DFT results

crystal  symmetry  system  theory  remark  result
indium(III) arsenide (InAs)  -  substitutional beryllium impurity at the indium site (Be$_{\mathrm{In}}$)  r²SCAN+rVV10 with HSE06 band edges + a hydrogenic model with r²SCAN's band mass  spin-orbit coupling matters here, and is left out; this method missed its lab check  (-/0) defect level above the top of the valence band 0.02 eV; (-/0) defect level below the bottom of the conduction band 0.40 eV
β-Si$_{3}$N$_{4}$(0001), surface coverage 6.0 NH$_{2}$ nm⁻² and 6.0 NH nm⁻²  -  reaction N-Ta(NMe2)4* + NH3 → N-Ta(NH2)(NMe2)3* + HNMe2 (co-reactant's ligand exchange; following N-H* + Ta(NMe2)5 → N-Ta(NMe2)4* + HNMe2; the grafted Ta is bonded to one NH of the surface), 1.50 nm² cell  r²SCAN+rVV10  -  Bader charge of the reacting Ta atom at the transition state 2.73 e; Bader charge of the reacting H atom at the transition state 0.49 e
La$_{2}$Rh$_{7}$  R$\bar{3}$m  r2SCAN structure  r²SCAN + SOC + Boltzmann transport with a constant mean free path  the same calculation in r2SCAN missed its lab check; so anisotropic that a polycrystal's value can lie far from the mean  apparent carrier concentration from the magnitude of the mean Hall coefficient at 295 K 5.47 ×10²² cm⁻³; Hall-effect mobility at 295 K per nm of carrier mean free path 0.779 cm² V⁻¹ s⁻¹
sandwich of non-crystalline Al$_{2}$O$_{3}$ between molybdenum (110) slabs enriched in oxygen by 6.2 atoms per nm²  -  Al atom (bonded to 4 O at 1.77 to 1.82 Å; 2.1 Å from the defect's centre; 2.5 Å into the amorphous Al2O3 from the electrode's outer plane) at an O vacancy (3.9 Å into the amorphous Al2O3 from the electrode's outer plane) in a stack  LAK ΔSCF on r²SCAN geometries  atoms' shifts narrowly missed their lab check; one small model of the interface; the stack has a lower, rebuilt form; includes a wider rearrangement of the stack; the oxide's binding energies are probably too high  Al 2p BE (vs. E$_{F}$, calibrated to one measured line) 74.83 eV
indium(III) phosphide (InP)  -  substitutional zirconium impurity at the indium site (Zr$_{\mathrm{In}}$)  hybrid DFT (HSE06)  a further charge may be stable; this method missed its lab check  maximum stable charge state, q$_{max}$ 1 e; lowest stable defect charge state 0.00 e
hydrogen-passivated Si$_{0.5}$Ge$_{0.5}$(100)-2×1 surface (one H on each dimer atom)  -  Ge atom (in Cl3Ge; bonded to 3 Cl, and to Ge of the surface) of reacted GeCl4 (split into Cl3Ge (on Ge) and Cl (on Si)), coverage 0.82 per nm²  r²SCAN ΔSCF on r²SCAN+rVV10 geometries  its lab check passed, but had no case like this; one random arrangement of the alloy; a 3p hole stands in for the 3d one; other products may be lower  Ge 3d5/2 binding energy (referenced to the vacuum level of the adsorbate-free surface, calibrated to one measured line) 35.88 eV; Ge 3d5/2 CLS relative to the substrate component 2.25 eV; Ge 3d5/2 BE shift from the substrate line (initial-state part only) 1.51 eV; final-state component of the Ge 3d5/2 CLS (referenced to the substrate line) 0.74 eV
Cl at the Σ19 symmetric tilt grain boundary of bcc Mo with boundary plane (116) and tilt axis [1$\bar{1}$0]  -  most stable interstitial site, one solute atom per 0.61 nm²  DFT (r2SCAN)  this method missed its lab check  segregation energy relative to a substitutional site in bulk Mo (negative = favorable segregation) -3.20 eV
amorphous multicomponent oxide with In, Ga and Zn cations in a mole ratio of 5:1:6  -  In atom (bonded to 5 O; 3.39 Å from the defect) at interstitial H (charge +1; as a hydroxyl; nearest metals Zn at 2.4 Å, Zn at 2.5 Å, In at 2.5 Å, Zn at 2.5 Å and Ga at 2.6 Å)  DFT (r2SCAN)  such values missed their lab check, which had only other elements; a learned potential made the glass  ¹¹⁵In quadrupolar coupling constant C_Q -298 MHz; quadrupolar asymmetry 0.57
glassy Hf$_{2}$Si$_{2}$O$_{5}$N$_{2}$  -  reaction Si-O + H2O → Si-OH + H-O of one molecule with one Si-O bond, at one 1.7 Å bond picked as typical, with the attacked Si bonded to 3 O and 1 N, and the leaving O to 2 Si and 1 Hf at angles of 121° and 127° to the bond  r²SCAN on r²SCAN+rVV10 geometries  not checked against measurements; a learned potential made the glass; other bonds change too; the search is unsure in glasses with a metal  insertion energy of the intact molecule from the gas phase to a site beside the bond in the empty glass 0.33 eV
vapor-phase oxidative addition (OA) step PtCl2(CO)2 + HI → PtHCl2I(CO)2  -  -  ωB97M-V//ωB97X-D3(BJ)  -  κ$_{Eckart}$ (highest TS, 100 °C) 1.1; κ$_{Eckart}$ (highest TS, 200 °C) 1; κ$_{Eckart}$ (highest TS, 300 °C) 1; κ$_{Eckart}$ (highest TS, 400 °C) 1
amorphous multicomponent oxide with In, Ga and Zn cations in a mole ratio of 2:2:1  -  In atom (bonded to 5 O; 3.16 Å from the defect) at interstitial H (charge -1; as a hydroxyl; nearest metals Ga at 2.4 Å, In at 2.6 Å, In at 2.7 Å, In at 3.2 Å and In at 3.2 Å)  DFT (r2SCAN)  such values missed their lab check, which had only other elements; a learned potential made the glass; metals trap two of the electrons, and in HSE06 such forms are almost never as stable as charge +1; includes a lasting rearrangement of the glass; the sign means little, as η is near 1  ¹¹⁵In quadrupolar coupling constant C_Q 99 MHz; quadrupolar asymmetry 0.91
a-SiO$_{2}$ in the dried state (surface concentration of free OH: 1.4/nm²) with Si sites that are strained and exposed  -  reaction SiHCl3 → SiHCl2* + Cl* (opening one of the surface's Si-O bonds), 1.45 nm² cell, gas at 10 Pa  transition-state theory on HSE06-D3(BJ)//r²SCAN+rVV10  r2SCAN+rVV10 missed its lab check on sticking probabilities; one patch of a glass that a learned potential made; the slab has a lower form  Arrhenius parameter E$_{a}$ for the rate constant from the adsorbed state at 250 °C 0.40 eV; base-10 logarithm of the unimolecular rate constant from the adsorbed state in s⁻¹ at 250 °C 7.6; base-10 logarithm of the reverse rate coefficient in s⁻¹ at 250 °C 1.4; log10 of forward reaction events per site per second at 250 °C, disregarding the reverse reaction 1.7